DFT results

rhombohedral MnNi [R-3m] | DFT-PBE | density of states within about 0.2 eV of the Fermi level: 1.591 states/eV per atom | mean Fermi velocity: 2.880 10⁵ m/s